Simulation summary

MACE-MPA-0 (machine-learned potential) run on ScB3O6 (C2, no. 5) finished: shear modulus (Hill average) = 23.69 GPa, Young's modulus (Hill average) = 65.39 GPa
GGA-PBEsol run on CdHg2SeTe2 (P3m1) finished: shear modulus (Hill average) = 13.76 GPa, Young's modulus (Hill average) = 37.38 GPa, elastic constant C11 = 66.85 GPa, elastic constant C12 = 34.58 GPa, elastic constant C13 = 30.44 GPa, elastic constant C33 = 71.52 GPa
PET-OMat-S (machine-learned potential) run on SrCaAsCl (Pmmm, no. 47) finished: shear modulus (Hill average) = 24.30 GPa, Young's modulus (Hill average) = 59.44 GPa, Poisson's ratio (Hill average) = 0.223, longitudinal speed of sound in a polycrystal = 4.471 km/s, transverse speed of sound in a polycrystal = 2.670 km/s, elastic Debye temperature = 286.4 K
GGA-PBEsol run on galena (lead(II) sulfide) (Fm-3m, no. 225), starting from the halite prototype finished: shear modulus (Hill average) = 33.17 GPa, Young's modulus (Hill average) = 84.10 GPa, elastic constant C11 = 149.0 GPa, elastic constant C12 = 15.95 GPa, elastic constant C44 = 19.98 GPa, Poisson's ratio (Hill average) = 0.268 [experiment: shear modulus 33 GPa (cubic, polycrystal, 293 K, isotropic average from single-crystal data), Young's modulus 70.2 GPa (300 K, ultrasonic pulse-echo), C11 127 GPa (galena, single crystal, 298 K), C12 29.8 GPa (cubic), C44 25 GPa (galena, single crystal, 298 K), Poisson's ratio 0.28 (300 K, ultrasonic pulse-echo)]
SevenNet-0 (machine-learned potential) run on Ga4AlP5 (Cm, no. 8) finished: shear modulus (Hill average) = 28.26 GPa, Young's modulus (Hill average) = 75.12 GPa, Poisson's ratio (Hill average) = 0.329, Vickers hardness (empirical estimate) = 4.267 GPa, longitudinal speed of sound in a polycrystal = 5.504 km/s, transverse speed of sound in a polycrystal = 2.777 km/s
PET-OMAD-S (machine-learned potential) run on YGaS3 (R3c), at 0.5 GPa finished: shear modulus (Hill average) = 23.76 GPa, Young's modulus (Hill average) = 63.78 GPa, elastic constant C11 = 115.5 GPa, elastic constant C12 = 63.11 GPa, elastic constant C13 = 50.08 GPa, elastic constant C33 = 73.47 GPa
PET-OMat-S (machine-learned potential) run on Cd6S3SeTe2 (P3m1) finished: shear modulus (Hill average) = 12.61 GPa, Young's modulus (Hill average) = 34.53 GPa, elastic constant C11 = 63.76 GPa, elastic constant C12 = 36.22 GPa, elastic constant C13 = 30.87 GPa, elastic constant C33 = 71.74 GPa
PET-OMAD-S (machine-learned potential) run on Li4PdCdPb2 (R3m, no. 160) finished: shear modulus (Hill average) = 15.55 GPa, Young's modulus (Hill average) = 41.95 GPa, elastic constant C11 = 84.10 GPa, elastic constant C12 = 33.88 GPa, elastic constant C13 = 21.44 GPa, elastic constant C33 = 94.25 GPa